1. Si₃N₄, nitrogen recoil atom, β-Si3N4 structure, off the threefold axes, bonded to 3 Si, 182-atom cell at 0 K, kicked along [0.21 -0.78 0.57 1], 27° from pointing at a bonded neighbour, on a line that passes 0.8 Å from the Si atom 1.5 Å ahead, one trajectory after a recoil of 24.8 eV: r2SCAN molecular dynamics number of N lattice sites left unoccupied 1, number of Si lattice sites left unoccupied 0.00, final count of defect atoms (interstitials + shifted atoms + antisites) 2, number of same-species replacements 1, distance between the initial and final positions of the primary knock-on atom (PKA) 2.8 angstrom